DFT results

BLYP run on tetragonal BrIK2 (space group P4/mmm, No. 123) finished: C13 = 4.88 GPa, C33 = 25.91 GPa, C44 = 4.41 GPa
DFT (PBEsol) run on trigonal Mg4Se3Te (space group P3m1, No. 156) finished: C13 = 32.78 GPa, C33 = 63.33 GPa, C44 = 12.16 GPa, Poisson's ratio (Voigt–Reuss–Hill average) = 0.362, longitudinal acoustic velocity (polycrystalline average) = 4.243 km s⁻¹, shear sound speed (polycrystalline) = 1.971 km s⁻¹
DFT (LDA) run on hexagonal MoSeTe (space group P-6m2, No. 187) finished: C13 = 14.85 GPa, C33 = 56.42 GPa, C44 = 24.53 GPa, Poisson's ratio (Voigt–Reuss–Hill average) = 0.192
DFT (LDA) run on tetragonal F4GaK (space group I-4m2, No. 119) finished: C13 = 24.99 GPa, C33 = 49.93 GPa, C44 = 21.16 GPa
GFN1-xTB (tight binding) run on tetragonal GeSi9 (space group I-4, No. 82) finished: C13 = 59.99 GPa, C33 = 126.7 GPa, C44 = 56.01 GPa, Poisson's ratio (Voigt–Reuss–Hill average) = 0.267, empirically estimated Vickers hardness = 6.864 GPa, longitudinal acoustic velocity (polycrystalline average) = 7.666 km s⁻¹
DFT (PBEsol) run on tetragonal C5PbSi4 (space group I-4, No. 82) finished: C13 = 123.5 GPa, C33 = 337.4 GPa, C44 = 196.2 GPa, Poisson's ratio (Voigt–Reuss–Hill average) = 0.189, longitudinal acoustic velocity (polycrystalline average) = 8.520 km s⁻¹, shear sound speed (polycrystalline) = 5.275 km s⁻¹
GFN1-xTB (tight binding) run on WMoS2Se2 (space group P-6m2) finished: C13 = 11.94 GPa, C33 = 78.30 GPa, C44 = 9.36 GPa, Poisson's ratio (Voigt–Reuss–Hill average) = 0.266
DFT (PBEsol) run on hexagonal BrNTi2 (space group P-6m2, No. 187) finished: C13 = 60.19 GPa, C33 = 297.2 GPa, C44 = 78.90 GPa
GFN1-xTB (tight binding) run on tetragonal CSi9 (space group I-4, No. 82) finished: C13 = 79.33 GPa, C33 = 156.0 GPa, C44 = 69.95 GPa, Poisson's ratio (Voigt–Reuss–Hill average) = 0.277, empirically estimated Vickers hardness = 8.238 GPa, longitudinal acoustic velocity (polycrystalline average) = 8.808 km s⁻¹
DFT (LDA) run on rhombohedral Cd2STe (space group R-3m, No. 166) finished: C13 = 55.48 GPa, C33 = 106.2 GPa, C44 = 36.62 GPa, Poisson's ratio (Voigt–Reuss–Hill average) = 0.323, longitudinal acoustic velocity (polycrystalline average) = 3.989 km s⁻¹, shear sound speed (polycrystalline) = 2.041 km s⁻¹
DFT (PBE) run on potarite (HgPd) (space group P4/mmm, No. 123) finished: C13 = 106.9 GPa, C33 = 134.5 GPa, C44 = 48.06 GPa, Poisson's ratio (Voigt–Reuss–Hill average) = 0.380, longitudinal acoustic velocity (polycrystalline average) = 3.328 km s⁻¹, shear sound speed (polycrystalline) = 1.465 km s⁻¹
PBE+D3(BJ) run on Ga4TeSe2S (space group P3m1) finished: C13 = 10.54 GPa, C33 = 37.32 GPa, C44 = 9.04 GPa
DFT (PBE) run on tetragonal BrCl2CsPb (space group P4/mmm, No. 123) finished: C13 = 7.14 GPa, C33 = 44.85 GPa, C44 = 4.43 GPa, Poisson's ratio (Voigt–Reuss–Hill average) = 0.313, longitudinal acoustic velocity (polycrystalline average) = 2.815 km s⁻¹, shear sound speed (polycrystalline) = 1.468 km s⁻¹
PBE+D3(BJ) run on hexagonal Al2SSe (space group P-6m2, No. 187) finished: C13 = 10.26 GPa, C33 = 36.25 GPa, C44 = 9.17 GPa, Poisson's ratio (Voigt–Reuss–Hill average) = 0.248
DFT (PBE) run on hexagonal BrI2In3 (space group P-6m2, No. 187) finished: C13 = 13.25 GPa, C33 = 24.33 GPa, C44 = 8.04 GPa
DFT (PBEsol) run on tetragonal C2VZr (space group P4/mmm, No. 123) finished: C13 = 106.6 GPa, C33 = 580.6 GPa, C44 = 164.5 GPa, Poisson's ratio (Voigt–Reuss–Hill average) = 0.214, longitudinal acoustic velocity (polycrystalline average) = 8.883 km s⁻¹, shear sound speed (polycrystalline) = 5.361 km s⁻¹
PBE+D3(BJ) run on trigonal SSeZr (space group P3m1, No. 156) finished: C13 = 9.85 GPa, C33 = 49.23 GPa, C44 = 13.98 GPa, Poisson's ratio (Voigt–Reuss–Hill average) = 0.214
DFT (LDA) run on tetragonal SeTe2Zn3 (space group I-4m2, No. 119) finished: C13 = 48.41 GPa, C33 = 81.63 GPa, C44 = 35.58 GPa, Poisson's ratio (Voigt–Reuss–Hill average) = 0.305, longitudinal acoustic velocity (polycrystalline average) = 4.063 km s⁻¹, shear sound speed (polycrystalline) = 2.152 km s⁻¹
optB88-vdW run on hexagonal PW (space group P-6m2, No. 187) finished: C13 = 157.7 GPa, C33 = 505.9 GPa, C44 = 166.6 GPa
DFT (PBEsol) run on tetragonal HLi4P (space group I41/a, No. 88) finished: C13 = 18.59 GPa, C33 = 78.08 GPa, C44 = 22.75 GPa, Poisson's ratio (Voigt–Reuss–Hill average) = 0.300, longitudinal acoustic velocity (polycrystalline average) = 6.460 km s⁻¹, shear sound speed (polycrystalline) = 3.452 km s⁻¹
DFT (PBEsol) run on Ga3AlS6 (space group R3) finished: C13 = 55.25 GPa, C33 = 163.9 GPa, C44 = 27.46 GPa, Poisson's ratio (Voigt–Reuss–Hill average) = 0.330, longitudinal acoustic velocity (polycrystalline average) = 6.029 km s⁻¹, shear sound speed (polycrystalline) = 3.035 km s⁻¹
DFT (LDA) run on tetragonal AlTi (space group P4/mmm, No. 123), with the lattice vectors of MnAl finished: C13 = 241.6 GPa, C33 = 311.5 GPa, C44 = 221.5 GPa
DFT (PBEsol) run on tetragonal F2LiMg (space group P4/mmm, No. 123), pressure: 10 GPa finished: C13 = 44.91 GPa, C33 = 95.72 GPa, C44 = 5.71 GPa, Poisson's ratio (Voigt–Reuss–Hill average) = 0.374
DFT (LDA) run on tetragonal InN2Sc (space group P4/mmm, No. 123) finished: C13 = 136.1 GPa, C33 = 334.4 GPa, C44 = 132.9 GPa